crystal	space group	method	remark	mixing enthalpy with respect to C2/m TlCu3Se2 and C2/m TlCu3S2 [meV per atom]
Cu6Tl2Se3S	Cm, No. 8	PBEsol	doubtful: the cell and its end members may not have kept one structure	5.406